Calculated properties

When a Hf atom (bonded to 6 O at 1.95 to 2.27 Å; 2.3 Å from the defect's centre; 1.4 Å into the monoclinic HfO2 from the interface) at an O vacancy (charge +2; 1.5 Å into the monoclinic HfO2 from the interface) in a stack of monoclinic HfO2(001) on amorphous SiO2 is calculated with HSE06 ΔSCF (remark: atoms' shifts narrowly missed their lab check; one small model of the interface; the frozen core made Hf's shifts 21% too large in test molecules), the core-level Hf 4f binding-energy shift (relative to the same atom without the defect) is 0.91 eV.